Calculations on V_O in a-In-Ga-Zn-O (In:Ga:Zn = 3:1:2) (averaged over sites) with DD-PBE0 (remark: a learned potential made the glass; not checked against measurements; only 13 of 28 sites gave a value; in r2SCAN it would probably ionise first at most sites; a larger cell would probably lower r2SCAN's barrier at most sites) yield an Em,min for one vacancy hop, q = 0 of 1.85 eV.

Calculations on SO2 on a (2×2)-O overlayer at fcc hollows on Ir(111), θ_O = 1/4 ML (coverage 0.98 × 10¹⁴ cm⁻², molecular state) with r2SCAN+rVV10 (remark: a bond of the surface opens) yield a Bader charge on the adsorbate (net, positive for electron loss) of 0.24 e and a change in surface work function due to the adsorbate of 0.13 eV.

Calculations on [TaO(OH)3(H2O)2](aq) + HSO4⁻(aq) + H⁺(aq) ⇌ [Ta(SO4)(OH)3(H2O)2](aq) + H2O (ligand, in any protonation state: sulfate) with r2SCAN-D4/SMD//B3LYP-D4 with 12 explicit outer waters (remark: not checked against measurements, and ωB97M-V/SMD's mean absolute error on binding constants is 1.8 log units) yield a log_10 K (25 °C) of 2.5.

With detailed balance with unit sticking on optB88-vdW//rev-vdW-DF2, we obtain for Al(CH2CHCH2)(CH3)2 adsorbed on Al/Ir-terminated IrAl(110) (remark: the same calculation in rev-vdW-DF2 missed its lab check on binding energies; some starts fell apart, so it may be short-lived) a base-10 logarithm of the desorption rate constant in s⁻¹ at 200 °C of -7.5, a base-10 logarithm of the desorption rate constant in s⁻¹ at 300 °C of -2.7 and a base-10 logarithm of the desorption rate constant in s⁻¹ at 400 °C of 0.6.

With transition-state theory on PBEsol, we obtain for a single Cu adatom at a close-packed step, with Ru in every second site of its edge, of Cu(100) (remark: the same calculation in r2SCAN+rVV10 missed its lab check on barriers; the added element's arrangement is assumed) an intralayer hop rate per path on the terrace, 25 °C of 57 s⁻¹, an intralayer hop rate per path on the terrace, 100 °C of 8500 s⁻¹, an intralayer hop rate per path on the terrace, 250 °C of 2.6e+06 s⁻¹ and an intralayer hop rate per path on the terrace, 400 °C of 6e+07 s⁻¹.

Calculations on an O atom (bonded to 1 In, 1 Ga and 1 Zn; 3.51 Å from the defect) at an O vacancy holding one H (charge +1; as H on metal; the missing O was bonded to 1 In, 1 Ga and 1 Zn; nearest metals Ga at 1.8 Å, In at 2.0 Å, Zn at 2.8 Å, In at 3.4 Å and Zn at 3.7 Å) in a-InGaZnO (In:Ga:Zn = 5:1:6) with r2SCAN meta-GGA (remark: such values missed their lab check; a learned potential made the glass) yield an oxygen-17 quadrupolar coupling C_Q of 4.19 MHz and a quadrupolar asymmetry of 0.54.

With transition-state theory on r2SCAN+rVV10, we obtain for the reaction [C2H3O2]H* + Ru(EtCp)2 → [C2H3O2]Ru(EtCp)* + EtCpH (Ru(EtCp)2 = bis(ethylcyclopentadienyl)ruthenium) at a full inhibitor layer of acetic acid (bound by AcOH + OH* → C2H3O2* + H2O; 3.9 per nm²) on amorphous Ta2O5 surface with an OH density of 4.7 nm⁻² (1.27 nm² surface unit cell, gas-phase pressure of 10 Pa) (remark: not checked against measurements; one patch of a glass that a learned potential made; the reference layer relaxed to a lower form; the slab has a lower form; with estimated vibrations) a decadic logarithm of the rate constant for release of the gaseous product from the surface in s⁻¹ at 250 °C of 7.6 and a log10 of the reactive uptake coefficient at 250 °C of -13.4.

Calculations on the reaction Hf(OtBu)4 → C16H35HfO4* + H* (by C-H scission; Hf(OtBu)4 = tetrakis(tert-butoxo)hafnium) at a full inhibitor layer of pyridine (bound by pyridine → pyridine*; 2.5 per nm²), less one molecule per cell, on bare Ru(0001) (1.57 nm² cell, gas at 10 Pa) with transition-state theory on rev-vdW-DF2//r2SCAN+rVV10 (remark: not checked against measurements; with estimated vibrations) yield an Arrhenius activation energy at 250 °C, relative to the adsorbed state of 0.62 eV, a log10 of the surface reaction rate constant relative to the adsorbed state, k in s⁻¹, T = 250 °C of 6.7, a decadic logarithm of the reverse reaction rate constant, k in s⁻¹, at 250 °C of 3.2 and a log10 of the reactive uptake coefficient at 250 °C of -7.6.